Computed values

With HSE06, we obtain for TbKGeS4 in P2_1 (remark: 4f levels left out) a calculated band gap of 3.49 eV.

With r2SCAN, we obtain for Mo6SmS8 in R-3 a width of the hyperbolic range of photon energy of 0.00 eV, a chroma C* of 4, a lightness L* of 72.6, a redness a* of -1, a yellowness b* of 4 and a least plasma energy over polarisations of 1.02 eV.

With Meep, on r2SCAN with the gap of HSE06, we obtain for SnGa4Sb2Te in I-42m an efficiency of a flat lens's zone at 365 nm of 11.8 %.

Calculations on Zn5Cu12Ca2 in R-3m with r2SCAN, from the optical spectrum yield a plasma energy of the free electrons of 5.50 eV.

With r2SCANh, we obtain for barium chlorate in Fdd2 a calculated least direct gap of 7.02 eV, a calculated band gap with spin-orbit coupling of 6.91 eV, a density of 3.32 g/cm³ and an energy above competing phases of 162 meV/atom.

With r2SCAN+rVV10, with independent particles, we obtain for SnRh3Ba2 in R-3m a film's extinction coefficient k at 193 nm of 1.61 and a film's refractive index n at 193 nm of 1.34.

With r2SCAN, we obtain for MoScB4 in Immm a bulk modulus of 256 GPa.

With HSE06, we obtain for orthorhombic ZnSnN2 in Pna21 a lattice thermal conductivity in its best direction at 300 K by the Boltzmann equation in HSE06 of 47.87 W/(m K).

Calculations on the (101) surface of La4Al3O10 in I4/mmm with PBEsol yield a work function of 2.53 eV.

Calculations on WLuO4 in P2/c with HSE06 yield a calculated band gap of 1.53 eV.

With phonons at Γ and the response to a field (r2SCAN), we obtain for Ca2BiO6As in Cmc2_1 a static permittivity, as AMSET was given it of 11.8 and a polar phonon's effective energy of 51 meV.

With r2SCAN+U, we obtain for a (311) slab of spinel zinc cobaltite (spin-paired calculation) a surface energy of 2.37 J/m2.

With perturbation theory (r2SCAN), we obtain for ordered Mg0.5Cd0.5S in P-4m2 an electronic permittivity, as AMSET was given it of 4.5.

With HSE06, we obtain for SnDyO3Cl in C2/m (remark: 4f levels left out) a calculated least direct gap of 5.02 eV.

Calculations on Mg3CdO4 in Cmmm with HSE06 yield a formation energy of -2.28 eV/atom.

With r2SCAN, we obtain for a (112) slab of Ga4Co3Li in Pmmm a surface energy of 1.13 J/m2.